Simulation summary

crystal; symmetry; system; theory; electron affinity [eV]
Ge (germanium); P4_32_12, tetragonal; (001) surface, slab thickness 9.0 Å, H-passivated; PBE; 3.8